First-principles data

Task: estimate the r2SCAN result for Y3Pt3Ga8 [C2/m].
Answer: 400–700 nm absorption cross section per volume of a sphere in water in the small-particle limit 14 μm²/μm³ and 700–1350 nm absorption cross section per volume of a sphere in water in the small-particle limit 3.9 μm²/μm³

Task: estimate the r2SCAN result for barium chromium protactinium oxide (Ba4CrPa3O12) [Im-3m].
Answer: Pugh's ratio B/G 2.05, longitudinal wave speed cL 5.42 km/s, transverse sound velocity 2.95 km/s, Debye sound velocity vD 3.29 km/s, Debye characteristic temperature 385 K and κ_min 0.97 W/(m K)

Task: estimate the r2SCAN result for Ti3Zn2In intermetallic [P4/mmm].
Answer: atomic volume 16.7 Å³ per atom

Q: What does r2SCAN give for barium gold antimonide (Ba2Au3Sb) [Fmmm]?
A: The calculated bandgap energy is 0.00 eV.

Task: estimate the r2SCAN result for Pb4La3BiO14 [C2].
Answer: average Bader charge of Pb 2.14 e, average Bader charge of La 2.20 e, average Bader charge of Bi 1.96 e and average Bader charge of O -1.22 e

Q: What does r2SCAN give for Ti6SnSb [Amm2]?
A: The calculated band gap in the presence of spin-orbit coupling is 0.00 eV.

Q: What does r2SCAN give for HfZrO [P21/c]?
A: The optical reflectivity R at 450 nm is 42 %, the optical reflectivity R at 550 nm is 44 %, the optical reflectivity R at 633 nm is 48 % and the optical reflectivity R at 650 nm is 48 %.

Task: estimate the r2SCAN+rVV10 result for bismuth platinum telluride (BiPtTe) [P3m1].
Answer: real part of the dielectric function at 633 nm 1.4 and imaginary permittivity ε″ at 633 nm 24

Q: What does r2SCAN give for Mn2Pd2PtCu2 intermetallic [C2/m]?
A: The number of electrons in occupied 3d states per Mn atom is 5.5, the occupied Mn 3d band center relative to the Fermi level is -3.34 eV, the number of electrons in occupied 4d states per Pd atom is 9.4, the occupied Pd 4d band center relative to the Fermi level is -3.19 eV, the number of electrons in occupied 5d states per Pt atom is 9.2 and the occupied Pt 5d band center relative to the Fermi level is -3.46 eV.

Task: estimate the r2SCAN+rVV10 result for SnF2 [P-3m1].
Answer: effective mass of conduction electrons within the a–b plane 0.87 m0 and effective mass of electrons along the crystallographic c axis 0.65 m0

Q: What does r2SCAN give for NiCu4Al5 intermetallic [C2/m]?
A: The formation enthalpy is -0.31 eV/atom.

Q: What does r2SCAN give for K2MgSi4O10 [P-1]?
A: The number of electrons in occupied 3p states per K atom is 6.0, the occupied K 3p band centre relative to the VBM is -11.26 eV, the number of electrons in occupied 3p states per Si atom is 0.9, the occupied Si 3p band centre relative to the VBM is -4.71 eV, the number of electrons in occupied 2p states per O atom is 5.2 and the occupied O 2p band centre relative to the VBM is -2.74 eV.

Q: What does r2SCAN give for Ca2PdGa2 intermetallic [C2/m]?
A: The K0 is 55 GPa.

Task: estimate the r2SCAN+U shifted to the HSE06 gap result for ZnCo3(P2O7)2 [P21/c].
Answer: refractive index extrapolated to infinite wavelength 1.74, electronic dielectric constant 3.04, RI at 589 nm 1.76, long-wavelength birefringence 0.006, double refraction for 589 nm light 0.006 and Abbe no. 57

Q: What does r2SCAN give for barium europium uranium oxide (Ba2EuUO6) [P21/c]?
A: The calculated band gap in the presence of spin-orbit coupling is 0.00 eV.

Q: What does r2SCAN give for Sr2CuIn8 [P4/mmm]?
A: The ρλ product along the least favorable axis is 18.8 ×10⁻¹⁶ Ω m².

Task: estimate the r2SCAN+rVV10 result for FrPbI2Br [P4/mmm].
Answer: distance between the nearest lead and bromine atoms 2.94 Å, distance between the nearest lead and iodine atoms 3.15 Å and distance between the nearest francium and iodine atoms 4.30 Å

Q: What does HSE06 give for gadolinium manganese gallium sulfide (Gd3MnGaS7) [P63]?
A: The calculated minimum direct band gap is 2.87 eV.

Task: estimate the r2SCAN+U result for KFe(SeO4)2 [C2/m].
Answer: main component Vzz of the EFG tensor at K -2.05 ×10²¹ V/m², (Vxx − Vyy)/Vzz at the K site 0.08, size of the K NMR quadrupolar coupling CQ 2.98 MHz, highest nuclear quadrupole resonance frequency of potassium 1.49 MHz, main component Vzz of the EFG tensor at Fe 1.95 ×10²¹ V/m² and (Vxx − Vyy)/Vzz at the Fe site 0.82

Task: estimate the r2SCAN+rVV10 result for In5Bi3 intermetallic [Cmmm].
Answer: unscreened Drude ħω_p 6.97 eV, minimum unscreened ħω_p over polarizations 6.15 eV, lowest plasmon frequency 11.61 eV, quasi-static Q_LSPR (−ε1/ε2) at 633 nm 1.3, fraction of incident sunlight absorbed by an opaque specimen 16 % and T_vis of a 10 nm film 13 %

Q: What does r2SCAN give for CsSF5 [P21/m]?
A: The C46 is 1.0 GPa.

Task: estimate the r2SCAN result for CaEuPb2 [P4/mmm].
Answer: distance between the nearest calcium and lead atoms 3.45 Å and distance between the nearest europium and lead atoms 3.45 Å

Task: estimate the r2SCAN result for Pd2Sn intermetallic [P63/mmc].
Answer: number of electrons in occupied 4d states per Pd atom 9.4, occupied Pd 4d band center relative to the Fermi level -3.17 eV, number of electrons in occupied 5s states per Sn atom 1.3, occupied Sn 5s band center relative to the Fermi level -8.24 eV, number of electrons in occupied 5p states per Sn atom 2.6 and occupied Sn 5p band center relative to the Fermi level -3.94 eV

Q: What does r2SCAN give for Zr2Zn2C [R-3m]?
A: The L* value is 82, the CIE 1976 a* coordinate is 1, the b* (CIELAB color) is 4 and the C* is 4.

Q: What does HSE06 give for Pb3FeF9·H2O [P-1]?
A: The calculated bandgap energy is 4.12 eV.

Task: estimate the HSE06 result for CaCoTeO6 [C2].
Answer: calculated bandgap energy 2.87 eV

Q: What does r2SCAN give for strontium palladium silicide (Sr2PdSi3) [P6/mmm]?
A: The number of electrons in occupied 4d states per Pd atom is 9.5, the occupied Pd 4d band center relative to the Fermi level is -3.21 eV, the number of electrons in occupied 3p states per Si atom is 3.3 and the occupied Si 3p band center relative to the Fermi level is -2.66 eV.

Q: What does r2SCAN+rVV10 give for Ag2As2Se5 [C2/m]?
A: The K0 is 27 GPa.

Task: estimate the r2SCAN result for SrAg2GaSn intermetallic [Imm2].
Answer: absorptive part of the interband relative permittivity at 3 eV 11 and absorptive part of the interband relative permittivity at 5 eV 5.0

Q: What does r2SCAN+rVV10 give for Ce2PCl2 [P-3m1]?
A: The distance between the nearest cerium and phosphorus atoms is 2.90 Å and the distance between the nearest cerium and chlorine atoms is 2.91 Å.

Q: What does r2SCAN give for HfAg5 intermetallic [C2/m]?
A: The average Bader charge of Hf is 1.66 e and the average Bader charge of Ag is -0.33 e.

Task: estimate the r2SCAN+rVV10 result for KGe2Cl6 [C2/m].
Answer: number of electrons in occupied 3p states per K atom 6.0, occupied K 3p band center relative to the Fermi level -13.09 eV, number of electrons in occupied 4s states per Ge atom 1.7, occupied Ge 4s band center relative to the Fermi level -7.10 eV, number of electrons in occupied 4p states per Ge atom 1.7 and number of electrons in occupied 3p states per Cl atom 5.4